{"compound": "MgZnGa2Al2O8", "space_group": "Imm2", "method": "HSE06", "remark": "doubtful: it includes the strain energy of another functional's geometry", "energy of mixing from ZnGaAlO4 and MgGaAlO4 in the Imma structure [meV/atom]": -1.271}